First-principles data

1. AlN, layered hexagonal, buckling suppressed by constraint, cation-site dopants Ca (16.7%) and Si (16.7%), clamped to the wurtzite phase's (0001) plane at 0% biaxial strain, one quasi-random Al32Ca8Si8N48 cell: r2SCAN+rVV10 (remark: not checked against measurements) a-axis lattice constant 3.181 angstrom, unit-cell dimension along the c axis 4.721 angstrom
2. (Zn, Hf)-codoped Al₀.₆₇Sc₀.₃₃N in the rocksalt structure (8.33% and 8.33% of cation sites, respectively), stress-free, one quasi-random Al24Sc16Hf4Zn4N48 cell: LDA (remark: not checked against measurements) a-axis lattice constant 4.244 angstrom
3. layered hexagonal (held flat) ZnO with S on 4.17% of the anion sites, stress-free, Zn48O46S2 cell: r2SCAN+rVV10 (remark: not checked against measurements) a-axis lattice constant 3.427 angstrom, unit-cell dimension along the c axis 4.523 angstrom
4. wurtzite GaN with Ca on 12.5% of the cation sites and Ge on 12.5% of the cation sites, stress-free, one quasi-random Ga36Ca6Ge6N48 cell: PBEsol (remark: not checked against measurements) a-axis lattice constant 3.251 angstrom, unit-cell dimension along the c axis 5.250 angstrom
5. layered hexagonal (held flat) AlN with Mg on 16.7% of the cation sites and Si on 16.7% of the cation sites, clamped to the wurtzite phase's (0001) plane at +2% biaxial strain, one quasi-random Al32Mg8Si8N48 cell: LDA (remark: not checked against measurements) a-axis lattice constant 3.162 angstrom, unit-cell dimension along the c axis 4.268 angstrom
6. AlN, layered hexagonal, buckling suppressed by constraint, cation-site dopants Zn (8.33%) and Hf (8.33%), clamped to the wurtzite phase's (0001) plane at +2% biaxial strain, one quasi-random Al40Zn4Hf4N48 cell: r²SCAN (remark: not checked against measurements) a-axis lattice constant 3.229 angstrom, unit-cell dimension along the c axis 4.429 angstrom
7. In-doped SrZrO₃ perovskite with 1 In on Zr sites and 1 interstitial hydrogen per 8 f.u., lowest arrangement found, stress-free, space group P1, pseudocubic axes a ≤ b ≤ c: PBEsol (remark: not checked against measurements) a-axis lattice constant 4.086 angstrom, length of lattice vector b 4.103 angstrom, length of lattice vector c 4.114 angstrom, V/Z 68.95 Å³, mean angle subtended at a shared anion by adjacent octahedral cations 154.0 deg, maximum deviation of the cell angles from 90° 0.8 deg
8. layered hexagonal (held flat) ZnO with Ca on 25% of the cation sites, clamped to the wurtzite phase's (0001) plane at -3% biaxial strain, one quasi-random Zn36Ca12O48 cell: r²SCAN (remark: not checked against measurements) a-axis lattice constant 3.277 angstrom, unit-cell dimension along the c axis 5.601 angstrom
9. cubic CuPd in No. 221: RPBE cell parameter a 3.046 angstrom; vs lab value: a = 2.99 Å (CsCl type)
10. rock-salt phase of AlN containing 18.8 at.% Be (cation basis) with a compensating N-site vacancy fraction of 6.25%, stress-free, one quasi-random Al39Be9N45 cell: r²SCAN (remark: not checked against measurements) a-axis lattice constant 4.029 angstrom